DFT results

Crystal & Symmetry & Theory & E$_f$ [eV atom⁻¹] \\
\hline
NiAs-type CuSn & P63/mmc & DFT-r2SCAN & 0.01 \\
triclinic ZnAu$_3$GaSe$_4$ & P1 & r²SCAN+rVV10 & -0.27 \\